Within RPA, on RPBE's structures, the (100) surface of ullmannite-type PdSbS (sites: 1) is found to have a RPA adsorption energy of O of 1.63 eV, a ΔE_ads of CO at the RPA level of -0.13 eV and an atomic oxygen adsorption energy minus CO adsorption energy within the random-phase approximation (RPA) of 1.76 eV.